We ran r2SCAN+rVV10 on the etch step (*O)3SiF + HF(g) + MeOH(g) → (*O)2SiF2 + *OH + CH3OH(g) (HF breaking the Si-O back bond, with MeOH as the proton's relay) on α-cristobalite SiO₂(101) surface with 4.9 single silanols/nm² (in-plane cell area of 1.63 nm²) and found that its zero-point correction to the activation barrier (from the adsorbed state) is -0.03 eV, its zero-point correction to the transition-state energy (relative to the separated reactants) is 0.10 eV, its zero-point correction to the co-adsorption energy of both molecules before reaction is 0.13 eV and its zero-point correction to the reaction energy (from the separated reactants to the separated products) is 0.09 eV.

When the etch step (*Si)2(*SiH)SiF + HF(g) + H2O(g) → (*Si)2SiF2 + *SiH2 + H2O(g) (HF breaking the Si-Si dimer bond, with H2O as the proton's relay; biaxially strained by -2%) on H-terminated Si(100)-(2×1) (one H per dimer atom) (in-plane cell area of 1.14 nm²) is calculated with r2SCAN+rVV10, the zero-point correction to the activation barrier (from the adsorbed state) is -0.04 eV, the zero-point correction to the transition-state energy (relative to the separated reactants) is 0.12 eV, the zero-point correction to the co-adsorption energy of both molecules before reaction is 0.16 eV and the zero-point correction to the reaction energy (from the separated reactants to the separated products) is 0.04 eV.

When the etch step (*Si)2(*SiF)GeF + HF(g) → (*Si)2GeF2 + *SiHF (HF breaking the Ge-Si dimer bond) on Si₀.₅Ge₀.₅(100)-(2×1) slab with every dimer atom bonded to a single F (site with one Ge atom initially bonded to one F (1.74 Å) and three Si (2.40, 2.41, 2.46 Å), 1.22 nm² surface cell) is calculated with r2SCAN+rVV10 (remark: one random arrangement of the alloy), the zero-point correction to the activation barrier (from the adsorbed state) is -0.09 eV, the zero-point correction to the transition-state energy (relative to the separated reactants) is -0.01 eV, the zero-point correction to the adsorption energy before reaction is 0.08 eV and the zero-point correction to the reaction energy (from the separated reactants to the product) is 0.02 eV.